compound	symmetry	functional	result
La3SbN	Cmmm	r2SCAN+rVV10	N(EF) with SOC 0.60 per eV per atom
Pt2CaO6	P-31m	DFT (r2SCAN)	N(EF) with SOC 0.79 per eV per atom; cohesive energy per atom with spin-orbit coupling (SOC) 4.44 eV per atom
IrNiLa2B2N2	P-4m2	DFT (r2SCAN)	N(EF) with SOC 0.27 per eV per atom; cohesive energy per atom with spin-orbit coupling (SOC) 6.25 eV per atom
Sr2Pt3AuGe4	P-4m2	DFT (r2SCAN)	N(EF) with SOC 0.40 per eV per atom
PtMgSi	Pnma	DFT (r2SCAN)	N(EF) with SOC 0.27 per eV per atom; cohesive energy per atom with spin-orbit coupling (SOC) 4.59 eV per atom
Zn3Pt2Ca	P6/mmm	DFT (r2SCAN)	N(EF) with SOC 0.33 per eV per atom; cohesive energy per atom with spin-orbit coupling (SOC) 3.51 eV per atom
Sc4AuSiC2	P-6m2	DFT (r2SCAN)	N(EF) with SOC 0.49 per eV per atom
TaCr2Hg2Se6	C2/m	r2SCAN+rVV10	N(EF) with SOC 0.32 per eV per atom
Pt2EuH6	P4/mmm	DFT (r2SCAN)	N(EF) with SOC 0.34 per eV per atom
La4IrSn	C2/c	DFT (r2SCAN)	N(EF) with SOC 0.85 per eV per atom
TiAs2Te6	C2/m	r2SCAN+rVV10	N(EF) with SOC 0.47 per eV per atom
Pt9PdSb2	P4/mmm	DFT (r2SCAN)	N(EF) with SOC 0.72 per eV per atom
Ir3Ge2P2	P21/c	DFT (r2SCAN)	N(EF) with SOC 0.36 per eV per atom
YAg2Au8	C2/m	DFT (r2SCAN)	N(EF) with SOC 0.28 per eV per atom
Au5MgAs	P4/mmm	DFT (r2SCAN)	N(EF) with SOC 0.32 per eV per atom
MnNbTa	I4mm	DFT (r2SCAN)	N(EF) with SOC 0.39 per eV per atom; cohesive energy per atom with spin-orbit coupling (SOC) 5.71 eV per atom
Al2Au7Cu2	C2/m	DFT (r2SCAN)	N(EF) with SOC 0.30 per eV per atom
GaAu6AgBa2	R-3m	DFT (r2SCAN)	N(EF) with SOC 0.41 per eV per atom
Ag3TeSe2	P21/m	r2SCAN+rVV10	N(EF) with SOC 0.37 per eV per atom
ZnGd2Sb4	P-4m2	r2SCAN+rVV10	N(EF) with SOC 0.31 per eV per atom
Ba3YHf2O9	P-3m1	DFT (r2SCAN)	N(EF) with SOC 0.42 per eV per atom
Zn4HfY3	P4/mmm	DFT (r2SCAN)	N(EF) with SOC 0.82 per eV per atom; cohesive energy per atom with spin-orbit coupling (SOC) 3.34 eV per atom
ScY4Te5	I4/m	r2SCAN+rVV10	N(EF) with SOC 0.61 per eV per atom
Bi4Mg2ScBa2	C2/m	r2SCAN+rVV10	N(EF) with SOC 0.21 per eV per atom